First-principles data

gas-phase reaction Hf(MeCp)Br3 → Hf(MeCp)Br2 + Br / PBE0-D3(BJ) / interatomic distance from hafnium to the bromine atom of the leaving ligand in the reactant: 2.494 Å / summed Wiberg-Mayer bond order to the departing ligand: 1.03 / relaxed force constant (1/compliance constant) of the scissile bond: 188 N/m / q_Bader(leaving ligand) in the reactant: -0.61 e / vertical bond dissociation energy, electronic energy only: 468 kJ mol⁻¹
the gas-phase reaction HfBr → Hf + Br / PBE0-D3(BJ) (remark: spin-orbit coupling is treated only roughly) / interatomic distance from hafnium to the bromine atom of the leaving ligand in the reactant: 2.442 Å / summed Wiberg-Mayer bond order to the departing ligand: 1.25 / relaxed force constant (1/compliance constant) of the scissile bond: 203 N/m / q_Bader(leaving ligand) in the reactant: -0.61 e / vertical bond dissociation energy, electronic energy only: 427 kJ mol⁻¹